First-principles data

| Formula | Space group | Functional | net magnetization [μB per atom] |
|---|---|---|---|
| cubic La3Al5O12 | No. 230 | r2SCAN meta-GGA | 0.00 |
| KBiSe2 | R-3m | r2SCAN+rVV10 | 0.00 |
| Cd3ZnS4 | I-42m | r2SCAN meta-GGA | 0.00 |
| rhombohedral Bi3Cu9Cd3SnS13 | No. 146 | HSE06 hybrid DFT | 0.00 |
| cubic In4SnS4 | No. 205 | HSEsol | 0.00 |
| pyrite-type CuS2 | - | GGA-PBEsol | 0.00 |
| cubic CuSeS | No. 198 | r2SCAN+rVV10 | 0.00 |
| cubic inverse perovskite Ca3GeO | - | r2SCAN+rVV10 | 0.00 |
| orthorhombic Zn7CoTe8 | No. 25 | r2SCAN+rVV10 | 0.00 |
| Pb5Bi4Ge2Te13 | P-1 | r2SCAN+rVV10 | 0.00 |
| trigonal MgTa3N4 | No. 164 | r2SCAN meta-GGA | 0.00 |
| β-LiGaO2 | - | HSE06 hybrid DFT | 0.00 |
| trigonal LiCa2C12As | No. 164 | r2SCAN meta-GGA | 0.00 |
| SrSi2 | P63/mmc | r2SCAN meta-GGA | 0.00 |
| cubic In3MoF6 | No. 225 | r2SCAN+U | 0.00 |
| HgZn2BeSe4 | I-42m | r2SCAN+rVV10 | 0.00 |
| rhombohedral RbCd7Tl3In3Sb13 | No. 160 | r2SCAN+rVV10 | 0.00 |
| tetragonal ThIrPd2 | No. 123 | GGA-PBEsol | 0.00 |
| Sn4O3F2 | R3 | r2SCAN+rVV10 | 0.00 |
| Ti4AlSiN2 | Pmma | r2SCAN meta-GGA | 0.00 |
| triclinic Co3Pd2O9 | No. 2 | r2SCAN meta-GGA | 0.00 |
| trigonal CaMgZn4Al4Ge4 | No. 164 | r2SCAN meta-GGA | 0.00 |
| orthorhombic Y3AlO6 | No. 36 | r2SCAN meta-GGA | 0.00 |
| orthorhombic Ti3MoC3 | No. 63 | r2SCAN meta-GGA | 0.00 |